Calculated properties

scheelite-type LiBiF4, (101) surface plane, 14.3 Å film by HSE03 => computed direct gap Eg,dir 6.094 eV
AcBr2I (Cmcm, orthorhombic), (100) surface plane, 9.6 Å film by HISS => computed direct gap Eg,dir 4.262 eV
distorted perovskite SrHfS3, (100) surface plane, 10.6 Å film by HSE06 => computed direct gap Eg,dir 2.534 eV
Ca2MoO5 (C2, monoclinic), (100) surface plane, 8.6 Å film by HSEsol => computed direct gap Eg,dir 4.332 eV
SnGeSeTe (R3m, rhombohedral), (11-20) surface plane, 8.4 Å film by r2SCAN => computed direct gap Eg,dir 1.123 eV
SnGe4SSe4 (R3m, rhombohedral), (11-20) surface plane, 5.9 Å film by GW (G₀W₀@r2SCAN) => computed direct gap Eg,dir 1.980 eV
La2AgP2O (C2/m), (110) surface, 8.0 Å film by HSE06 => computed direct gap Eg,dir 1.331 eV
SrAg2Te2 (P-3m1, trigonal), (10-11) surface plane, 7.1 Å film by HSE06 => computed direct gap Eg,dir 2.116 eV
Li2BaSrSb2 (P-3m1, trigonal), (11-20) surface plane, 7.2 Å film by HSE06 => computed direct gap Eg,dir 1.276 eV
SrHOBr (P6_3mc, hexagonal) by HSE06 => computed direct gap Eg,dir 5.708 eV
YCuO3 (Pnma), (100) surface, 9.3 Å film by HSE12 => computed direct gap Eg,dir 2.268 eV
CsPdCl3 (Ibam, orthorhombic) by HSE06 => computed direct gap Eg,dir 3.210 eV